Calculations on a (11-20)-oriented surface of OsBaF6 [R-3] (3.7-Å-thick slab) with AM05 yield a calculated E_gap of 0.0 eV.
With N12-SX, we obtain for a two-dimensional (2D) nanosheet of TeO3 [C2/m] (1-layer) a calculated direct gap Eg,dir of 4.876 eV and a direction-averaged hole mass mh (harmonic mean) of 4.771 m_0.
Calculations on a neutral S vacancy (6-fold site) in Na2NbVS4 [P-6m2] (32-atom cell, from the pure elements) with r2SCAN meta-GGA yield a formation energy of 4.1 eV.
With r2SCAN meta-GGA, we obtain for Y4PoTe3 [Pm-3m] a compression modulus of 64 GPa.
With HSE06 hybrid DFT, we obtain for Br substituting for S (site 1 of 2) in a sheet of ZrTiSnS6 (1 in 24) (remark: doubtful) a total spin moment per cell of 1 μB.
Calculations on the point defect Ni_Al[0] (site 3 of 3) in Al3AuNi4 [P4/mmm] (vs. pure elements, 32 atoms/cell) with DFT (PBEsol) yield a formation energy of 1.3 eV.
With DFT (PBEsol), we obtain for a (010)-oriented surface of Cu2USr2S5 [C2/m] (7.8-Å-thick slab) a mean nearest-neighbour (NN) spacing of 2.419 angstrom, a film thickness (nucleus to nucleus) of 6.951 angstrom and a minimum interatomic distance of 2.186 angstrom.
Calculations on Cr2NbS6 [C2/m] with HSE06 hybrid DFT yield a maximum site-projected spin moment of 2.965 μB.
Calculations on the point defect Sb_Si (site 5 of 5) in ordered Sn1.5Si2.5GeC3 [P1] (1 in every 10 substituted) with r2SCAN meta-GGA (remark: doubtful: the cells may differ in a second way, such as a distortion that only some of them made, so their differences needn't come from the stated change) yield a length of lattice vector a of 3.352 angstrom, a b lattice parameter of 6.541 angstrom, a lattice constant c of 11.84 angstrom, a mean dopant-site bond length (CN = 4) of 2.445 angstrom and a per-atom volume change ΔV/V0 of 5.355 %.
Calculations on the point defect Zn_Fe (site 2 of 2) in HFeO2 [P1] (1 in every 16 substituted) with r2SCAN meta-GGA yield a total spin moment per cell of 4 μB and a maximum site-projected spin moment of 3.950 μB.
Calculations on the point defect He_i[0] in ordered Mg0.625Zn0.375 [P63/mcm] (vs. pure elements, 32 atoms/cell) with HSE06 hybrid DFT (remark: doubtful: it includes the strain energy of another functional's geometry) yield a formation energy of 1.4 eV.
With DFT (PBEsol), we obtain for the point defect Au_Cu (site 1 of 2) in Cu3Co11 [P-6m2] (Au doping level: 16.7%) a density of electronic states g(E) within roughly 0.4 eV on either side of the Fermi level of 0.969 states/eV per atom, a spin polarisation near the Fermi level of -49.62 %, a total spin moment per cell of 34.28 μB and a maximum site-projected spin moment of 1.685 μB.
Calculations on CaGeP2O8 [C2/c] with r2SCAN meta-GGA yield a length of lattice vector a of 15.70 angstrom, a b lattice parameter of 5.084 angstrom and a lattice constant c of 7.782 angstrom.
Calculations on the point defect Zn_Cd (site 2 of 3) in Cd3PCl3 [Pm] (1 in every 12 substituted) with r2SCAN meta-GGA yield a length of lattice vector a of 6.943 angstrom, a b lattice parameter of 4.355 angstrom, a lattice constant c of 6.952 angstrom, a mean dopant-site bond length (CN = 4) of 2.366 angstrom and a per-atom volume change ΔV/V0 of -1.077 %.
Calculations on a two-dimensional (2D) nanosheet of Mo2WSSe5 [Cm] (1-layer) with HSE06+D3 yield a calculated E_gap of 2.1 eV.
Calculations on the point defect Mo_Ta in wolframite-type TaScO4 [P2/c] (1 in every 4 substituted) with MS1 yield a total spin moment per cell of 1 μB and a maximum site-projected spin moment of 0.824 μB.
With DFT (PBEsol), we obtain for vanadium incorporated on the tantalum sublattice (site 3 of 3) in WTa3O6 [R3] (1 in every 12 substituted) (remark: doubtful) a ΔE_sub of -0.7 eV.
Calculations on a (10-10)-oriented surface of Al3CuIr2Hf3 [P-62m] (18.6-Å-thick slab) with DFT-LDA yield a work function φ of 4.0 eV.
Calculations on a film, in (110) orientation, of ordered Zr0.5Ti0.5Pd (thickness ≈ 13 Å, indices referred to the ordered cell, Pt substituted for the outermost Pd) with v2-sregTM yield a work function φ of 4.0 eV.
Calculations on N substituting for O (site 6 of 6) in SrO6Br2 [Cc] (1 in 24) with DFT (PBEsol) yield a ΔE_sub of 4.5 eV.
Calculations on the (10-10) surface of ZrRuAl [P-62m] (8.4 Å film) with r2SCAN meta-GGA yield an E_surf of 1.8 J m-2.
Calculations on a (010)-oriented surface of CoPTe [P21/c] (8.7-Å-thick slab) with DFT-LDA yield a calculated E_gap of 0.0 eV.
With HSE06 hybrid DFT, we obtain for the (010) surface of InSn5 [Cmmm] (14.4 Å film) (remark: doubtful) a density of electronic states g(E) within roughly 0.2 eV on either side of the Fermi level of 0.352 states/eV per atom.
With r2SCAN meta-GGA, we obtain for SnZnTl2Se4 [I-42m] a length of lattice vector a of 8.165 angstrom and a lattice constant c of 6.653 angstrom.
With DFT (PBEsol), we obtain for V5Ir4Pt [P4/mmm] a density of electronic states g(E) within roughly 0.2 eV on either side of the Fermi level of 1.031 states/eV per atom, a shear modulus (VRH average) of 136.8 GPa, an isotropic Young's modulus in the Voigt–Reuss–Hill (VRH) scheme of 355.2 GPa, an elastic stiffness coefficient c11 of 544.0 GPa, an elastic stiffness coefficient c12 of 97.51 GPa and an elastic stiffness coefficient c13 of 230.8 GPa.
Calculations on Cl substituting for Te in Sn2STe [Pmc21] (1 in 8) with MACE-MPA-0 (machine-learned potential) yield a ΔE_sub of -1.0 eV.
Calculations on the point defect Cl_S in Lu2S2Te [Immm] (1 in every 10 substituted) with PET-OMat-S (machine-learned potential) yield a ΔE_sub of 0.3 eV.
Calculations on W4Se7S [Cm] with DFT-LDA (remark: doubtful: it includes the strain energy of another functional's geometry) yield an enthalpy of mixing ΔH_mix from the P63/mmc end members WSe2 and WS2 of 3.265 meV/atom.
Calculations on the point defect Cu_Ru in PtRu3 [P63/mmc] (1 in every 18 substituted) with HSEsol yield a density of electronic states g(E) within roughly 0.4 eV on either side of the Fermi level of 0.747 states/eV per atom.
With DFT-LDA, we obtain for a two-dimensional (2D) nanosheet of In2Po5 [C2/m] (1-layer) a valence band maximum below the vacuum level of 4.5 eV.
With r2SCAN meta-GGA, we obtain for Ag4Zn4InGa3 [P3m1] (remark: doubtful: the cell and its end members may not have kept one structure) an enthalpy of mixing ΔH_mix from the P3m1 end members AgZnGa and AgZnIn of 5.194 meV/atom.
With HISS, we obtain for a (100)-oriented surface of TiCaN2 [Pmmn] (7.2-Å-thick slab) a calculated direct gap Eg,dir of 3.481 eV.